Simulation summary

We ran r²SCAN on tetragonal SnRu$_5$Nb$_2$B$_2$ (P4/mbm) and found that its field gradient Vzz (B) is 0.23 ×10²¹ V/m², its field gradient's asymmetry (B) is 0.29, its quadrupole coupling size (B) is 0.230 MHz and its highest NQR line (B) is 0.117 MHz.

We ran HSE06 on triclinic C$_8$H$_{30}$N$_4$O$_{12}$P$_4$ (P$\bar{1}$) and found that its calculated least direct gap is 7.64 eV and its calculated band gap with spin-orbit coupling is 7.64 eV.